Simulation summary

| Formula | Space group | Case | Functional | Result |
|---|---|---|---|---|
| CaMg5O6 | #12 | temperature: 300, mass of: Ca, mass: 112.4 | Boltzmann equation in r²SCAN, with Ca's mass set to 112.4 | relative weight of four-phonon processes in the scattering of heat-conducting phonons at 300 K after changing the mass of one atomic species (r2SCAN Boltzmann transport) 6.2 %; κ-weighted median phonon MFP at 300 K with mass substitution on one element (Boltzmann transport, r2SCAN meta-GGA) 48.7 nm; κph,a (300 K, r2SCAN BTE, modified mass for one atomic species) 9.81 W/(m K); κl,b (300 K, BTE, r2SCAN, mass substitution on one element) 8.81 W/(m K); κL along c at 300 K (r2SCAN BTE, mass of one atomic species changed) 10.27 W/(m K) |
| Mg2ZnTe3 | #9 | temperature: 300, mass of: Mg, mass: 65.4 | Boltzmann equation in r²SCAN, with Mg's mass set to 65.4 | relative weight of four-phonon processes in the scattering of heat-conducting phonons at 300 K after changing the mass of one atomic species (r2SCAN Boltzmann transport) 18.6 %; κ-weighted median phonon MFP at 300 K with mass substitution on one element (Boltzmann transport, r2SCAN meta-GGA) 246.8 nm; κph,a (300 K, r2SCAN BTE, modified mass for one atomic species) 10.42 W/(m K); κl,b (300 K, BTE, r2SCAN, mass substitution on one element) 9.54 W/(m K); κL along c at 300 K (r2SCAN BTE, mass of one atomic species changed) 10.27 W/(m K) |
| ordered In0.125Al0.875As | #216 | temperature: 300, mass of: In, mass: 4.0 | Boltzmann equation in r²SCAN+rVV10, with In's mass set to 4 | relative weight of four-phonon processes in the scattering of heat-conducting phonons at 300 K after changing the mass of one atomic species (r2SCAN Boltzmann transport) 13.9 %; κ-weighted median phonon MFP at 300 K with mass substitution on one element (Boltzmann transport, r2SCAN meta-GGA) 396.8 nm; κph,a (300 K, r2SCAN BTE, modified mass for one atomic species) 63.97 W/(m K); κl,b (300 K, BTE, r2SCAN, mass substitution on one element) 63.97 W/(m K); κL along c at 300 K (r2SCAN BTE, mass of one atomic species changed) 63.97 W/(m K) |
| Zn3SeS2 | #9 | temperature: 300, grain: 20, mass of: Se, mass: 32.1 | Boltzmann equation in r²SCAN, with Se's mass set to 32.1 | relative weight of four-phonon processes in the scattering of heat-conducting phonons at 300 K after changing the mass of one atomic species (r2SCAN Boltzmann transport) 20.9 %; κ-weighted median phonon MFP at 300 K with mass substitution on one element (Boltzmann transport, r2SCAN meta-GGA) 294.5 nm; κph,a (300 K, r2SCAN BTE, modified mass for one atomic species) 29.99 W/(m K); κl,b (300 K, BTE, r2SCAN, mass substitution on one element) 27.29 W/(m K); κL along c at 300 K (r2SCAN BTE, mass of one atomic species changed) 29.37 W/(m K); mean phonon thermal conductivity κph for 20 nm grains at 300 K from the Boltzmann transport equation with r2SCAN force constants and an altered mass for one atomic species 3.77 W/(m K) |
| ZnBe2Se3 | #9 | temperature: 300, mass of: Be, mass: 40.0 | Boltzmann equation in r²SCAN, with Be's mass set to 40 | relative weight of four-phonon processes in the scattering of heat-conducting phonons at 300 K after changing the mass of one atomic species (r2SCAN Boltzmann transport) 7.0 %; κ-weighted median phonon MFP at 300 K with mass substitution on one element (Boltzmann transport, r2SCAN meta-GGA) 126.8 nm; κph,a (300 K, r2SCAN BTE, modified mass for one atomic species) 16.88 W/(m K); κl,b (300 K, BTE, r2SCAN, mass substitution on one element) 15.18 W/(m K); κL along c at 300 K (r2SCAN BTE, mass of one atomic species changed) 16.57 W/(m K) |
| SrAl4O7 | C2/c | temperature: 300, mass of: Sr, mass: 20.0 | Boltzmann equation in r²SCAN, with Sr's mass set to 20 | relative weight of four-phonon processes in the scattering of heat-conducting phonons at 300 K after changing the mass of one atomic species (r2SCAN Boltzmann transport) 6.4 %; κ-weighted median phonon MFP at 300 K with mass substitution on one element (Boltzmann transport, r2SCAN meta-GGA) 45.0 nm; κph,a (300 K, r2SCAN BTE, modified mass for one atomic species) 10.04 W/(m K); κl,b (300 K, BTE, r2SCAN, mass substitution on one element) 9.72 W/(m K); κL along c at 300 K (r2SCAN BTE, mass of one atomic species changed) 15.12 W/(m K) |
| Mg6Se5S | C2/m | temperature: 300, mass of: S, mass: 79.0 | Boltzmann equation in r²SCAN+rVV10, with S's mass set to 79 | relative weight of four-phonon processes in the scattering of heat-conducting phonons at 300 K after changing the mass of one atomic species (r2SCAN Boltzmann transport) 13.4 %; κ-weighted median phonon MFP at 300 K with mass substitution on one element (Boltzmann transport, r2SCAN meta-GGA) 31.5 nm; κph,a (300 K, r2SCAN BTE, modified mass for one atomic species) 7.53 W/(m K); κl,b (300 K, BTE, r2SCAN, mass substitution on one element) 5.55 W/(m K); κL along c at 300 K (r2SCAN BTE, mass of one atomic species changed) 7.34 W/(m K) |
| ordered Mg0.8Cd0.2Te | #156 | temperature: 300, mass of: Cd, mass: 24.3 | Boltzmann equation in r²SCAN, with Cd's mass set to 24.3 | relative weight of four-phonon processes in the scattering of heat-conducting phonons at 300 K after changing the mass of one atomic species (r2SCAN Boltzmann transport) 18.0 %; κ-weighted median phonon MFP at 300 K with mass substitution on one element (Boltzmann transport, r2SCAN meta-GGA) 132.5 nm; κph,a (300 K, r2SCAN BTE, modified mass for one atomic species) 10.68 W/(m K); κl,b (300 K, BTE, r2SCAN, mass substitution on one element) 10.68 W/(m K); κL along c at 300 K (r2SCAN BTE, mass of one atomic species changed) 9.59 W/(m K) |
| MgCd7O8 | P3m1 | temperature: 300, mass of: Mg, mass: 112.4 | Boltzmann equation in r²SCAN, with Mg's mass set to 112.4 | relative weight of four-phonon processes in the scattering of heat-conducting phonons at 300 K after changing the mass of one atomic species (r2SCAN Boltzmann transport) 15.8 %; κ-weighted median phonon MFP at 300 K with mass substitution on one element (Boltzmann transport, r2SCAN meta-GGA) 22.7 nm; κph,a (300 K, r2SCAN BTE, modified mass for one atomic species) 7.08 W/(m K); κl,b (300 K, BTE, r2SCAN, mass substitution on one element) 7.08 W/(m K); κL along c at 300 K (r2SCAN BTE, mass of one atomic species changed) 9.68 W/(m K) |
| Mg2CdSe3 | #9 | temperature: 300, grain: 20, mass of: Mg, mass: 112.4 | Boltzmann equation in r²SCAN+rVV10, with Mg's mass set to 112.4 | relative weight of four-phonon processes in the scattering of heat-conducting phonons at 300 K after changing the mass of one atomic species (r2SCAN Boltzmann transport) 21.8 %; κ-weighted median phonon MFP at 300 K with mass substitution on one element (Boltzmann transport, r2SCAN meta-GGA) 157.5 nm; κph,a (300 K, r2SCAN BTE, modified mass for one atomic species) 8.03 W/(m K); κl,b (300 K, BTE, r2SCAN, mass substitution on one element) 7.70 W/(m K); κL along c at 300 K (r2SCAN BTE, mass of one atomic species changed) 7.84 W/(m K); mean phonon thermal conductivity κph for 20 nm grains at 300 K from the Boltzmann transport equation with r2SCAN force constants and an altered mass for one atomic species 1.90 W/(m K) |